Crystal; System; Theory; Remark; Core-level C 1s binding-energy shift (relative to C bonded to N and 2 C in gaseous benzotriazole, a mean over 2 such atoms) [eV]
amorphous Al2O3 with 7.2 OH groups/nm²; "C atom (bonded to N and 2 C; one of 2 alike) of intact adsorbed benzotriazole, adsorption density 0.90 nm⁻²"; HSE06 ΔSCF on r²SCAN+rVV10 geometries; "not checked against measurements; one small patch, and a learned potential made the glass; the surface is metastable, as it has a lower form"; -0.13